DFT results

At the LDA level, a neutral In-on-Fe antisite in NbFe2In in Fm-3m (32-atom supercell, referenced to the pure elements) (remark: doubtful: it includes the strain energy of another functional's geometry) shows an energy of formation of 2.23 eV.
According to PBEsol, a neutral vacant Cu site in CuHg2GaSe4 in I-42m (32-atom supercell, referenced to the pure elements) has an energy of formation of 0.57 eV.
At the PET-OMat-S+D3(BJ) (machine-learned potential) level, a neutral S-on-Se antisite in SrGa2S2Se2 in Cccm (42-atom supercell, referenced to the pure elements) shows an energy of formation of -0.39 eV.
According to AM05, a neutral Cd interstitial in CdZn3S2Se2 in P-4m2 (32-atom cell, from the pure elements) (remark: doubtful: it includes the strain energy of another functional's geometry) has an energy of formation of 3.07 eV.